- Zr2IrCo3 (R-3m), Cu on the Ir site, 1 in every 4 substituted: DFT (r2SCAN) unit cell dimension a 4.839 angstrom, c-axis lattice parameter 13.06 angstrom, relative change in volume per atom 3.295 %
- In5Ga2Te5Se2 (Cm), Bi on the In site (site 4 of 5), 1 in every 15 substituted: DFT (r2SCAN) unit cell dimension a 7.418 angstrom, unit-cell parameter b 4.280 angstrom, c-axis lattice parameter 24.54 angstrom, ⟨d_NN⟩ (dopant site, 6-fold coordination) 3.145 angstrom, relative change in volume per atom 0.788 %
- Ta2CrFe (Pm-3m): DFT (r2SCAN) unit cell dimension a 6.135 angstrom, theoretical density 13.51 g/cc, average nearest-neighbor distance ⟨d_NN⟩ 2.654 angstrom, average bond length from Cr to its 8 closest atoms 2.659 angstrom
- Y3Mn2Ni7 (C2/m), Co substituting for Mn, 1 in 6: DFT-PBEsol unit cell dimension a 8.607 angstrom, unit-cell parameter b 4.968 angstrom, c-axis lattice parameter 8.495 angstrom, ⟨d_NN⟩ (dopant site, 6-fold coordination) 2.427 angstrom, relative change in volume per atom -0.632 %
- Hf5Te4 (I4/m), Re on the Hf site (12-fold site), 1 in every 15 substituted: DFT (r2SCAN) unit cell dimension a 10.67 angstrom, c-axis lattice parameter 3.808 angstrom, ⟨d_NN⟩ (dopant site, 12-fold coordination) 3.034 angstrom, relative change in volume per atom -0.446 %
- ordered Si0.5Ge0.5 (C2), As on the Ge site (site 2 of 3), 1 in every 15 substituted: DFT (r2SCAN) unit cell dimension a 12.37 angstrom, unit-cell parameter b 5.542 angstrom, c-axis lattice parameter 8.777 angstrom, ⟨d_NN⟩ (dopant site, 4-fold coordination) 2.481 angstrom, relative change in volume per atom -0.122 %
- CsAlH2 (Cmcm): DFT (r2SCAN) unit cell dimension a 6.084 angstrom, unit-cell parameter b 12.90 angstrom, c-axis lattice parameter 4.872 angstrom
- LaAu5 (P6/mmm), Ta on the La site, 1 in every 6 substituted: DFT (r2SCAN) unit cell dimension a 5.558 angstrom, c-axis lattice parameter 4.661 angstrom, ⟨d_NN⟩ (dopant site, 6-fold coordination) 2.861 angstrom, relative change in volume per atom -1.498 %
- VPd2NiGe2 (P-4m2): DFT-PBEsol unit cell dimension a 3.573 angstrom, c-axis lattice parameter 6.646 angstrom, theoretical density 9.155 g/cc, average nearest-neighbor distance ⟨d_NN⟩ 2.478 angstrom, minimum nearest-neighbour distance 2.469 angstrom
- Ag4GaSn (C2/m): DFT (r2SCAN) unit cell dimension a 7.161 angstrom, unit-cell parameter b 17.59 angstrom, c-axis lattice parameter 4.759 angstrom
- chalcopyrite MgGeP2, Hf on the Mg site, 1 in every 8 substituted: DFT (r2SCAN) unit cell dimension a 5.761 angstrom, c-axis lattice parameter 10.71 angstrom, ⟨d_NN⟩ (dopant site, 4-fold coordination) 2.515 angstrom, relative change in volume per atom 0.767 %
- ordered Hg0.75Cd0.25S0.5Te0.5 (Cm): DFT (r2SCAN) unit cell dimension a 7.648 angstrom, unit-cell parameter b 4.418 angstrom, c-axis lattice parameter 14.69 angstrom, theoretical density 7.021 g/cc, average nearest-neighbor distance ⟨d_NN⟩ 2.638 angstrom, average bond length from S to its 4 closest atoms 2.622 angstrom
- D022 TiAl3: DFT-PBEsol unit cell dimension a 3.813 angstrom, c-axis lattice parameter 8.566 angstrom [observed: a = 3.85, c = 8.6 Å (TiAl3 type (DO22))]
- La2RuCo3 (P63/mmc): DFT-PBEsol unit cell dimension a 5.137 angstrom, c-axis lattice parameter 8.410 angstrom, theoretical density 9.601 g/cc, average nearest-neighbor distance ⟨d_NN⟩ 2.684 angstrom, minimum nearest-neighbour distance 2.523 angstrom
- Ag6GaAl (P4/mmm), Mg substituting for Ag (next to 8 Ag and 4 Ga), 1 in 24: DFT (r2SCAN) unit cell dimension a 4.084 angstrom, c-axis lattice parameter 8.065 angstrom, ⟨d_NN⟩ (dopant site, 12-fold coordination) 2.893 angstrom, relative change in volume per atom 0.190 %
- Ti2HfNb2C5 (R3m), Ta substituting for Nb (site 2 of 2), 1 in 8: DFT (r2SCAN) unit cell dimension a 3.155 angstrom, c-axis lattice parameter 38.50 angstrom, ⟨d_NN⟩ (dopant site, 6-fold coordination) 2.222 angstrom, relative change in volume per atom -0.060 %